DFT results

amorphous HfO2 surface bearing 6.7 OH groups per nm², reaction Hf(NO3)4 → Hf(NO3)3* + NO3* at a full inhibitor layer of acetic acid (bound by AcOH + OH* → C2H3O2* + H2O; 6.7 per nm²), less one molecule per cell,, slab cell with a surface area of 1.19 nm² by HSE06-D3(BJ)//r2SCAN+rVV10 (remark: not checked against measurements; one patch of a glass that a learned potential made) -> final-state energy with products adsorbed, relative to reactants at infinite separation 0.03 eV
Cu(110) (clean surface), reaction [C6H6N]* + MoCl5 → Cl* + [C6H6N]MoCl4* at a full inhibitor layer of aniline (bound by aniline → C6H6N* + ½ H2; 3.7 per nm²), slab cell with a surface area of 1.08 nm² by optB88-vdW//r2SCAN+rVV10 (remark: not checked against measurements; a lower path may exist; an unconfirmed saddle) -> transition-state level, with the zero of energy at the separated reactants -0.45 eV
W(110) (clean surface), dichlorobis(cyclopentadienyl)hafnium adsorbed on a full inhibitor layer of butanethiol (bound by BuSH → C4H9S* + ½ H2; 6.1 per nm²), 10 Pa gas pressure, 1.48 nm² cell by transition-state theory on r2SCAN+rVV10 (remark: not checked against measurements; with estimated vibrations) -> log10 of the equilibrium fractional coverage by the intact molecule at 250 °C, ignoring reactions -11.0
bare Ge(100), with buckled dimers (p(2×2)), Si3H8 adsorbed, 1.28 nm² cell by r2SCAN+rVV10 -> supercell dipole moment change due to adsorption, positive when the positive end points to the vacuum 0.32 e Å, zero-point correction to the adsorption energy, ΔE_ZPE 0.02 eV, entropy change on adsorption (harmonic approximation, 250 °C, 1 bar) -194 J/(mol K)
amorphous Al2O3 surface bearing 7.2 OH groups per nm², MoO2Cl2 adsorbed on a full inhibitor layer of acetic acid (bound by AcOH + OH* → C2H3O2* + H2O; 5.4 per nm²), slab cell with a surface area of 1.11 nm² by ωB97M-V//r2SCAN+rVV10 (remark: not checked against measurements; one patch of a glass that a learned potential made; the reference layer relaxed to a lower form; the slab has a lower form) -> ΔE_ads for the molecularly adsorbed state (negative = stable) -1.00 eV
bare (100) face of TiN, dicarbonyl(methylcyclopentadienyl)(nitrosyl)molybdenum adsorbed on a full inhibitor layer of aniline (bound by aniline → C6H6N* + ½ H2; 4.5 per nm²), slab cell with a surface area of 1.78 nm² by r2SCAN+rVV10 (remark: its electronic state is in doubt) -> closest approach of the molecule's C to any inhibitor H atom 2.63 Å, Mo height of the precursor above the pristine layer's top heavy atom 3.5 Å, net Bader charge of the adsorbed molecule -0.01 e
distorted cubic TaN(100), bare, reaction aniline → NHPh* + H* (by N-H scission, with the H going to the surface's N), 10 Pa gas pressure, 1.54 nm² cell by transition-state theory on optB88-vdW//r2SCAN+rVV10 (remark: r2SCAN+rVV10 missed its lab check on sticking probabilities; a structure isn't fully relaxed; its electronic state is in doubt; the ideal slab's distortion is peculiar to this cell; with estimated vibrations) -> log k (base 10, k in s⁻¹) for the surface reaction from the adsorbed state at 250 °C 2.3
amorphous SiO2 with 4.1 OH per nm², tricarbonyl(trimethylenemethane)ruthenium adsorbed on a full inhibitor layer of phenol (bound by phenol + OH* → C6H5O* + H2O; 4.1 per nm²), 1.45 nm² cell by transition-state theory on r2SCAN+rVV10 (remark: not checked against measurements; one patch of a glass that a learned potential made; the slab has a lower form; with estimated vibrations) -> log10[k_des,mol (s⁻¹)] at 150 °C 12.3